Calculated properties

Q: What does transition-state theory on r2SCAN+rVV10 (no better than guessing on published processes) give for the initial uptake of (2,4-dimethylpentadienyl)(ethylcyclopentadienyl)ruthenium with no inhibitor on amorphous WO3 with 4.1 OH per nm² (a model of tungsten's native oxide) versus amorphous SiO2 with 4.1 OH per nm² (precursor at 10 Pa) (remark: this method missed its lab check on sticking probabilities; first steps on ideal surfaces, not a film's selectivity; one patch of a glass that a learned potential made; the slab has a lower form; this approach missed its lab check on selectivity; uptake on SiO2 is rough)?
A: The log10 of the uptake rate on oxidised W over that on SiO2 (250 °C) is 6.3 and the log10 of the uptake rate on oxidised W over that on SiO2 (350 °C) is 5.2.